* CH3CHC adsorbed on Al-terminated Al3Ta(110): r2SCAN+rVV10//rev-vdW-DF2 (remark: the same calculation in rev-vdW-DF2 missed its lab check) formation energy (against CH4(g) and H2(g)) 3.35 eV
* interstitial F in amorphous Ga-Zn oxide (Ga:Zn = 5:1), at a site where it rests at charge -1 as a fluoride ion, with F bonded to Ga at 1.95 Å, Ga at 2.09 Å, Fermi level at the conduction band minimum, against ½F2: HSE06 (remark: a learned potential made the glass; not checked against measurements; one site in one model) formation energy (charge -1) -3.38 eV
* F on O's site in amorphous In-Ga-Zn oxide (In:Ga:Zn = 2:1:1), at an O site originally bonded to Ga at 1.83 Å, Ga at 1.84 Å, Zn at 2.03 Å, Fermi level at the conduction band minimum, against ½F2 and ½O2: HSE06 (remark: a learned potential made the glass; not checked against measurements; one site in one model) formation energy (charge +1) -0.98 eV
* CH3CH(O)CH2NCH on δ-Ni2Si(100), Ni-terminated, in the b < a < c axis setting: rev-vdW-DF2 (remark: this method missed its lab check) formation energy (against CH4(g), NH3(g), H2O(g) and H2(g)) 3.27 eV
* single Cl-for-O substitution in an amorphous oxide with cation composition In:Ga:Zn = 1:4:1, O site, pre-defect bonds to Ga of 1.88/1.89/2.00 Å, EF = EC, vs. ½Cl2 and ½O2: HSE06 (remark: a learned potential made the glass; not checked against measurements; one site in one model; may include the glass's own relaxation; the ion has left its site, so it's more like an interstitial near a neutral vacancy; includes a lasting rearrangement of the glass) formation energy (charge -1) 3.17 eV
* Ir(Me-amd)(CO) adsorbed on Ir(111), Me-amd: N,N'-dimethylacetamidinate: optB88-vdW//rev-vdW-DF2 (remark: the same calculation in rev-vdW-DF2 missed its lab check) formation energy (against Ir(s), CH4(g), NH3(g), H2O(g) and H2(g)) 4.52 eV
* one added water molecule (whole or as two hydroxyls) in amorphous In-Ga-Zn oxide (In:Ga:Zn = 2:3:1), at a site beside a void where it rests at charge 0 as two hydroxyls, with O bonded to Ga at 2.08 Å, In at 2.20 Å, In at 2.36 Å, and O bonded to In at 2.11 Å, In at 2.22 Å, Fermi level at the conduction band minimum, against water vapour: r2SCAN (remark: a learned potential made the glass; not checked against measurements, and a related check on crystals missed; without dispersion; one site in one model) formation energy (charge 0) -0.98 eV
* O_i in low-density a-InGaZnO4 (ρ = 5.24 g/cm³), at a site where it rests at charge 0 as a peroxide ion, with O bonded to Zn at 2.11 Å, In at 2.21 Å, and O bonded to Ga at 1.90 Å, In at 2.25 Å, Fermi level at the conduction band minimum, against ½O2: DD-PBE0 (remark: a learned potential made the glass; not checked against measurements, and a related check on crystals missed; one site in one model) formation energy (charge 0) 0.88 eV, formation energy (charge -2) -2.06 eV
* H interstitial near the amorphous Al2O3/amorphous InGaZn4O7 interface, 1.1 Å into the amorphous Al2O3 from interface 1, bonded to 1 O in charge +1 and to 1 Ga + 1 Zn in charge -1, EF at the VBM of amorphous InGaZn4O7, vs. H2 molecules: HSE06 (remark: one site in one model; not checked against measurements) formation energy (charge +1) -3.12 eV
* SiCl2OH on the Si-terminated (110) surface of Mo3Si: rev-vdW-DF2 (remark: this method missed its lab check) formation energy (against H2O(g), SiH4(g), HCl(g) and H2(g)) -3.73 eV
* N_O in amorphous In-Ga oxide (In:Ga = 1:5), former O site (4 × Ga, originally 1.89, 1.93, 2.06, 2.28 Å), EF at CB edge, vs. 1/2 N2 and 1/2 O2: DD-PBE0 (remark: a learned potential made the glass; not checked against measurements, and a related check on crystals missed; a single hole may be bound too weakly; one site in one model) formation energy (charge 0) 5.05 eV
* CH3CH2CH2C adsorbed on Si-terminated C54-TiSi2(111): optB88-vdW//rev-vdW-DF2 (remark: the same calculation in rev-vdW-DF2 missed its lab check) formation energy (against CH4(g) and H2(g)) 2.95 eV
* cyclo-CCHCHCHCH adsorbed on W(110): r2SCAN+rVV10//rev-vdW-DF2 (remark: the same calculation in rev-vdW-DF2 missed its lab check) formation energy (against CH4(g) and H2(g)) 4.36 eV
* Al(CH3)2Cp adsorbed on Al-terminated RuAl(100): optB88-vdW//rev-vdW-DF2 (remark: the same calculation in rev-vdW-DF2 missed its lab check) formation energy (against Al(CH3)2Cp(g)) -1.66 eV, formation energy (against Al(s), CH4(g) and H2(g)) 5.19 eV
* CH2CCHC/Co(0001): r2SCAN+rVV10//rev-vdW-DF2 (remark: the same calculation in rev-vdW-DF2 missed its lab check) formation energy (against CH4(g) and H2(g)) 5.51 eV
* Ti(CH3CH(CH3)OH)(CH3CH(CH3)O)N adsorbed on N/Ti-terminated TiN(100): rev-vdW-DF2 (remark: this method missed its lab check) formation energy (against Ti(s), CH4(g), H2O(g), NH3(g) and H2(g)) 1.21 eV
* Al/Rh-terminated RhAl(110) with adsorbed OSiO: RPBE//rev-vdW-DF2 (remark: the same calculation in rev-vdW-DF2 missed its lab check) formation energy (against H2O(g), SiH4(g) and H2(g)) -1.60 eV
* AlCpI adsorbed on Al/Co-terminated CoAl(110): RPBE//rev-vdW-DF2 (remark: the same calculation in rev-vdW-DF2 missed its lab check) formation energy (against Al(s), CH4(g), HI(g) and H2(g)) 4.06 eV
* Co/Si-terminated CoSi(100) with adsorbed CH3O: r2SCAN+rVV10//rev-vdW-DF2 (remark: the same calculation in rev-vdW-DF2 missed its lab check; the energy of spin polarization is rev-vdW-DF2's; the slab's lower magnetic state isn't used) formation energy (against CH4(g), H2O(g) and H2(g)) 0.12 eV
* H interstitial near the interfaces of a Hf0.5Zr0.5O2/SiO2/Si(001) gate stack, 1.0 Å into the Si from interface 1, the upper (001) face of Si against SiO2, bonded to 2 Si at charge +1, bonded to 1 Si at charge -1, Fermi level at the VBM of Si, against H2 molecules: HISS (remark: one site in one model; not checked against measurements) formation energy (charge +1) 0.34 eV
* interface-adjacent H interstitial in the Al2O3/GaN(0001) heterostructure, 5.1 Å into the amorphous Al2O3 from interface 1, the Ga face, (0001), of GaN against Al2O3, bonded to 1 O at charge +1, bonded to 1 Al at charge -1, Fermi level at the VBM of GaN, against H2 molecules: HISS (remark: one site in one model; includes a wider rearrangement of the stack; not checked against measurements) formation energy (charge +1) -3.27 eV
* Al(N(CH3)2)2Cp adsorbed on Al-terminated Al3Ti(110): r2SCAN+rVV10//rev-vdW-DF2 (remark: the same calculation in rev-vdW-DF2 missed its lab check) formation energy (against Al(N(CH3)2)2Cp(g)) -2.84 eV, formation energy (against Al(s), CH4(g), NH3(g) and H2(g)) 7.61 eV
* P2 on Al-terminated γ-TiAl(110): RPBE//rev-vdW-DF2 (remark: the same calculation in rev-vdW-DF2 missed its lab check) formation energy (against PH3(g) and H2(g)) -2.41 eV
* NH2NH on the (0001) surface of ruthenium precovered with 5.9 oxygen atoms per nm², in-plane cell area 1.02 nm²: rev-vdW-DF2 (remark: this method missed its lab check on clean surfaces) formation energy (against NH3(g) and H2(g)) 0.12 eV, change in adsorption energy from the clean surface (positive if weaker) 0.08 eV